Computed values

Formula, Space group, Theory, Result
Al6AuCuTh2, P4mm, DFT-r2SCAN, "electrons per atom (filled shells, Th 6d) 3.0; band centre from the Fermi level (filled shells, Th 6d) -2.73 eV; electrons per atom (filled shells, Th 5f) 0.5; band centre from the Fermi level (filled shells, Th 5f) -1.82 eV; electrons per atom (filled shells, Cu 3d) 9.7; band centre from the Fermi level (filled shells, Cu 3d) -4.13 eV"
Pa2TlK3Se6, C2/m, r²SCAN+rVV10, "electrons per atom (filled shells, Pa 5f) 1.8; band centre from the valence band top (filled shells, Pa 5f) -0.96 eV; electrons per atom (filled shells, Se 4p) 4.6; band centre from the valence band top (filled shells, Se 4p) -2.85 eV"
Bi2Ba6ON, Fm-3m, r²SCAN+rVV10, "electrons per atom (filled shells, O 2p) 5.3; band centre from the Fermi level (filled shells, O 2p) -4.14 eV; electrons per atom (filled shells, N 2p) 4.8; band centre from the Fermi level (filled shells, N 2p) -2.14 eV"
Pt2LaBa3O9, C2/c, DFT-r2SCAN, "electrons per atom (filled shells, Pt 5d) 7.5; band centre from the Fermi level (filled shells, Pt 5d) -4.02 eV; electrons per atom (filled shells, O 2p) 5.0; band centre from the Fermi level (filled shells, O 2p) -2.75 eV"
Y3BaF11, Pmma, DFT-r2SCAN, "electrons per atom (filled shells, Ba 5p) 5.9; band centre from the valence band top (filled shells, Ba 5p) -8.65 eV; electrons per atom (filled shells, Y 4d) 0.9; band centre from the valence band top (filled shells, Y 4d) -2.77 eV; electrons per atom (filled shells, F 2p) 5.6; band centre from the valence band top (filled shells, F 2p) -2.04 eV"
Mo4ThCs4O16, P2/c, DFT-r2SCAN, "electrons per atom (filled shells, Cs 5p) 5.9; band centre from the valence band top (filled shells, Cs 5p) -5.75 eV; electrons per atom (filled shells, Th 6d) 1.3; band centre from the valence band top (filled shells, Th 6d) -3.16 eV; electrons per atom (filled shells, Th 5f) 0.6; band centre from the valence band top (filled shells, Th 5f) -1.92 eV"
C2H10Cl2N2, P21/c, r²SCAN+rVV10, "electrons per atom (filled shells, Cl 3p) 5.7; band centre from the valence band top (filled shells, Cl 3p) -0.73 eV"
NiCo3Cr8S16, R3m, DFT-r2SCAN, "electrons per atom (filled shells, S 3p) 4.7; band centre from the valence band top (filled shells, S 3p) -3.29 eV"
SnPt2Ba, Pnma, DFT-r2SCAN, "electrons per atom (filled shells, Sn 5p) 2.7; band centre from the Fermi level (filled shells, Sn 5p) -3.68 eV"
ZnCoFe2N, P4/mmm, DFT-r2SCAN, "electrons per atom (filled shells, Fe 3d) 6.7; band centre from the Fermi level (filled shells, Fe 3d) -2.76 eV; electrons per atom (filled shells, Co 3d) 7.8; band centre from the Fermi level (filled shells, Co 3d) -2.29 eV; electrons per atom (filled shells, Zn 3d) 10; band centre from the Fermi level (filled shells, Zn 3d) -7.49 eV"
NaTlMgBr4, P21/m, r²SCAN+rVV10, "electrons per atom (filled shells, Tl 6s) 2.0; band centre from the valence band top (filled shells, Tl 6s) -3.23 eV; electrons per atom (filled shells, Tl 6p) 0.8; electrons per atom (filled shells, Br 4p) 5.6; band centre from the valence band top (filled shells, Br 4p) -1.37 eV"
LiGa(BO3)(OH)·H2O, Cc, r²SCAN+rVV10, "electrons per atom (filled shells, B 2p) 1.0; band centre from the valence band top (filled shells, B 2p) -3.73 eV; electrons per atom (filled shells, O 2p) 5.0; band centre from the valence band top (filled shells, O 2p) -2.29 eV"